compound & symmetry & case & theory & remark & result \\
\hline
corundum (Al₂O₃) & - & complex formed by C incorporated on the Al sublattice and a missing Al atom, spin-3/2 center with charge +1 and roughly C1 symmetry & DFT-HSE06 & a state with opposed spins is lower; the ground state is unsure & net spin on all the Al atoms -0.05 electrons; net spin on all the C atoms 0.00 electrons; net spin on all the O atoms 3.05 electrons \\
alpha-quartz SiO₂ & P3₂21 & Al incorporated on the Si sublattice, spin-1/2 center with charge 0 and roughly C1 symmetry & DFT-HSE06 & HSE06, which gave the structure, may spread the hole too far & net spin on all the Al atoms -0.01 electrons; net spin on all the O atoms 1.02 electrons; net spin on all the Si atoms -0.01 electrons \\
AlN & - & complex formed by O incorporated on the N sublattice and a missing Al atom, q = +1, S = 3/2, approximate Cs symmetry & DFT-HSE06 & a state with opposed spins is lower; the ground state is unsure & net spin on all the Al atoms 0.03 electrons; net spin on all the N atoms 2.96 electrons; net spin on all the O atoms 0.01 electrons \\
monoclinic ZrO2 & P21/c & Al on Zr's site, charge 0, spin 1/2, about C1 symmetry & DFT-HSE06 & a lower, rearranged state exists & net spin on all the Al atoms -0.01 electrons; net spin on all the O atoms 1.03 electrons; net spin on all the Zr atoms -0.03 electrons \\
diamond cubic Si & Fd-3m & Al on Si's site next to interstitial Fe, charge +1, spin 2, about Cs symmetry & r2SCAN on HSE06 geometries & - & net spin on all the Al atoms 0.10 electrons; net spin on all the Fe atoms 2.80 electrons; net spin on all the Si atoms 1.11 electrons \\
HfZrO4 & Pc & Al on Hf's site next to a vacancy of O, polar orthorhombic phase, Hf and Zr in alternate (001) planes, charge 0, spin 1/2, on the O site with 2 Hf and 2 Zr at a mean 2.19 Å, about C1 symmetry & r2SCAN on HSE06 geometries & - & net spin on all the Al atoms 0.00 electrons; net spin on all the Hf atoms 0.28 electrons; net spin on all the O atoms 0.31 electrons; net spin on all the Zr atoms 0.41 electrons \\
monoclinic HfO2 & P21/c & Al on Hf's site next to a vacancy of O, charge +2, spin 1/2, on the O site with 3 Hf at a mean 2.08 Å, about C1 symmetry & DFT-HSE06 & - & net spin on all the Al atoms -0.01 electrons; net spin on all the Hf atoms -0.01 electrons; net spin on all the O atoms 1.02 electrons \\